Simulation summary

Task: estimate the RPBE//rev-vdW-DF2 result for H2 adsorbed on Ru(0001) precovered with 6.9 CH3 per nm² (1.02 nm² cell) (remark: the same calculation in rev-vdW-DF2 missed its lab check on clean surfaces; it may split as it lands).
Answer: adsorption energy difference from the bare surface (positive if weaker) 0.18 eV

Q: What does optB88-vdW//rev-vdW-DF2 give for CH4 on C-precovered Mo(321) (5.4 C/nm²) (slab cell with a surface area of 1.11 nm²) (remark: the same calculation in rev-vdW-DF2 missed its lab check on clean surfaces; the surface itself rearranges; the layer rearranges into a lower form than its reference; the layer has a lower arrangement that the search missed; it binds differently on the clean surface)?
A: The adsorption energy difference from the bare surface (positive if weaker) is -0.20 eV.

Task: estimate the r2SCAN+rVV10//rev-vdW-DF2 result for further H atom added to Rh(111) with an existing H coverage of 5.1 atoms nm⁻² (slab cell with a surface area of 1.57 nm²) (remark: the same calculation in rev-vdW-DF2 missed its lab check on clean surfaces; the slab's lower magnetic state isn't used; the clean surface's cell may differ in width).
Answer: adsorption energy difference from the bare surface (positive if weaker) 0.03 eV

Q: What does RPBE//rev-vdW-DF2 give for Al(CH3CH(CH2)CH3)3 adsorbed on Al-terminated θ-CuAl2(001) precovered with 1.6 acac per nm² (1.83 nm² cell, acac: acetylacetonate) (remark: the same calculation in rev-vdW-DF2 missed its lab check on clean surfaces; an adsorbed state may be short-lived)?
A: The adsorption energy difference from the bare surface (positive if weaker) is 1.43 eV.